Simulation summary

At the DFT (r2SCAN) level, Cu4Au3Ga (space group Immm) shows an imaginary part of the interband dielectric function at 0.5 eV of 158, an imaginary part of the interband dielectric function at 0.75 eV of 75, an imaginary part of the interband dielectric function at 1 eV of 48, an imaginary part of the interband dielectric function at 1.25 eV of 20, an imaginary part of the interband dielectric function at 1.5 eV of 11 and an imaginary part of the interband dielectric function at 2 eV of 8.3.
According to DFT (r2SCAN), Ba2Mg6Ga3 (space group P-62m) has an imaginary part of the interband dielectric function at 3 eV of 11 and an imaginary part of the interband dielectric function at 5 eV of 2.8.
According to DFT (r2SCAN), LaPt3AuB (space group P6/mmm) has an imaginary part of the interband dielectric function at 3 eV of 11 and an imaginary part of the interband dielectric function at 5 eV of 7.5.
According to DFT (r2SCAN), EuPd3Al2 (space group P6/mmm) has an imaginary part of the interband dielectric function at 0.5 eV of 88, an imaginary part of the interband dielectric function at 0.75 eV of 44, an imaginary part of the interband dielectric function at 1 eV of 32, an imaginary part of the interband dielectric function at 1.25 eV of 34, an imaginary part of the interband dielectric function at 1.5 eV of 22 and an imaginary part of the interband dielectric function at 2 eV of 13.
According to DFT (r2SCAN), SrW6S8 (space group R-3) has an imaginary part of the interband dielectric function at 0.5 eV of 13, an imaginary part of the interband dielectric function at 0.75 eV of 6.6, an imaginary part of the interband dielectric function at 1 eV of 4.0, an imaginary part of the interband dielectric function at 1.25 eV of 2.8, an imaginary part of the interband dielectric function at 1.5 eV of 1.7 and an imaginary part of the interband dielectric function at 2 eV of 2.3.
At the DFT (r2SCAN) level, Mg2Au3Al (space group Cmmm) shows an imaginary part of the interband dielectric function at 0.5 eV of 68, an imaginary part of the interband dielectric function at 0.75 eV of 51, an imaginary part of the interband dielectric function at 1 eV of 37, an imaginary part of the interband dielectric function at 1.25 eV of 39, an imaginary part of the interband dielectric function at 1.5 eV of 29 and an imaginary part of the interband dielectric function at 2 eV of 20.
According to DFT (r2SCAN), PdAg2 (space group I4/mmm) has an imaginary part of the interband dielectric function at 0.5 eV of 11, an imaginary part of the interband dielectric function at 0.75 eV of 6.7, an imaginary part of the interband dielectric function at 1 eV of 6.9, an imaginary part of the interband dielectric function at 1.25 eV of 12, an imaginary part of the interband dielectric function at 1.5 eV of 14 and an imaginary part of the interband dielectric function at 2 eV of 13.
According to DFT (r2SCAN), Ti4TaMn5 (space group P4/mmm) has an imaginary part of the interband dielectric function at 0.5 eV of 60, an imaginary part of the interband dielectric function at 0.75 eV of 44, an imaginary part of the interband dielectric function at 1 eV of 34, an imaginary part of the interband dielectric function at 1.25 eV of 27, an imaginary part of the interband dielectric function at 1.5 eV of 22 and an imaginary part of the interband dielectric function at 2 eV of 20.
According to DFT (r2SCAN), CaTiVIr2 (space group I-4m2) has an imaginary part of the interband dielectric function at 0.5 eV of 64, an imaginary part of the interband dielectric function at 0.75 eV of 43, an imaginary part of the interband dielectric function at 1 eV of 21, an imaginary part of the interband dielectric function at 1.25 eV of 18, an imaginary part of the interband dielectric function at 1.5 eV of 18 and an imaginary part of the interband dielectric function at 2 eV of 16.
At the DFT (r2SCAN) level, Ru2MnGe (space group P4/mmm) shows an imaginary part of the interband dielectric function at 3 eV of 20 and an imaginary part of the interband dielectric function at 5 eV of 10.
According to r2SCAN+rVV10, La2Fe2I (space group P63/mmc) has an imaginary part of the interband dielectric function at 3 eV of 11 and an imaginary part of the interband dielectric function at 5 eV of 5.9.
At the DFT (r2SCAN) level, CaCu5In7 (space group Imm2) shows an imaginary part of the interband dielectric function at 0.5 eV of 88, an imaginary part of the interband dielectric function at 0.75 eV of 66, an imaginary part of the interband dielectric function at 1 eV of 56, an imaginary part of the interband dielectric function at 1.25 eV of 53, an imaginary part of the interband dielectric function at 1.5 eV of 49 and an imaginary part of the interband dielectric function at 2 eV of 28.
According to DFT (r2SCAN), PrNi9Si2 (space group I41/amd) has an imaginary part of the interband dielectric function at 3 eV of 10 and an imaginary part of the interband dielectric function at 5 eV of 6.3.
At the DFT (r2SCAN) level, Mg6Ga8Al (space group R-3) shows an imaginary part of the interband dielectric function at 0.5 eV of 196, an imaginary part of the interband dielectric function at 0.75 eV of 123, an imaginary part of the interband dielectric function at 1 eV of 72, an imaginary part of the interband dielectric function at 1.25 eV of 44, an imaginary part of the interband dielectric function at 1.5 eV of 30 and an imaginary part of the interband dielectric function at 2 eV of 16.
At the DFT (r2SCAN) level, Sr8Mg (space group I4/mmm) shows an imaginary part of the interband dielectric function at 3 eV of 2.7 and an imaginary part of the interband dielectric function at 5 eV of 1.3.
At the DFT (r2SCAN) level, delta-Ga (space group R-3m) shows an imaginary part of the interband dielectric function at 3 eV of 8.8 and an imaginary part of the interband dielectric function at 5 eV of 2.1.
At the DFT (r2SCAN) level, La2AgGa3 (space group Fmmm) shows an imaginary part of the interband dielectric function at 3 eV of 8.6 and an imaginary part of the interband dielectric function at 5 eV of 9.0.
According to DFT (r2SCAN), CaZrIr2Al (space group I-4m2) has an imaginary part of the interband dielectric function at 0.5 eV of 37, an imaginary part of the interband dielectric function at 0.75 eV of 31, an imaginary part of the interband dielectric function at 1 eV of 25, an imaginary part of the interband dielectric function at 1.25 eV of 22, an imaginary part of the interband dielectric function at 1.5 eV of 16 and an imaginary part of the interband dielectric function at 2 eV of 18.
At the DFT (r2SCAN) level, CaNiAl4 (space group Pmma) shows an imaginary part of the interband dielectric function at 0.5 eV of 17, an imaginary part of the interband dielectric function at 0.75 eV of 14, an imaginary part of the interband dielectric function at 1 eV of 18, an imaginary part of the interband dielectric function at 1.25 eV of 31, an imaginary part of the interband dielectric function at 1.5 eV of 36 and an imaginary part of the interband dielectric function at 2 eV of 39.
According to DFT (r2SCAN), AgAu5 (space group P4/mmm) has an imaginary part of the interband dielectric function at 0.5 eV of 32, an imaginary part of the interband dielectric function at 0.75 eV of 6.8, an imaginary part of the interband dielectric function at 1 eV of 2.8, an imaginary part of the interband dielectric function at 1.25 eV of 1.4, an imaginary part of the interband dielectric function at 1.5 eV of 0.82 and an imaginary part of the interband dielectric function at 2 eV of 0.47.
According to DFT (r2SCAN), CrRu3Ga2 (space group P4/mmm) has an imaginary part of the interband dielectric function at 3 eV of 20 and an imaginary part of the interband dielectric function at 5 eV of 8.3.
According to DFT (r2SCAN), Hf2Pd2Au (space group Cmcm) has an imaginary part of the interband dielectric function at 3 eV of 11 and an imaginary part of the interband dielectric function at 5 eV of 12.
According to r2SCAN+rVV10, GaSnBi2 (space group P4/mmm) has an imaginary part of the interband dielectric function at 3 eV of 14 and an imaginary part of the interband dielectric function at 5 eV of 2.2.
According to DFT (r2SCAN), Ca2PtSi2 (space group C2/m) has an imaginary part of the interband dielectric function at 0.5 eV of 44, an imaginary part of the interband dielectric function at 0.75 eV of 38, an imaginary part of the interband dielectric function at 1 eV of 29, an imaginary part of the interband dielectric function at 1.25 eV of 22, an imaginary part of the interband dielectric function at 1.5 eV of 15 and an imaginary part of the interband dielectric function at 2 eV of 14.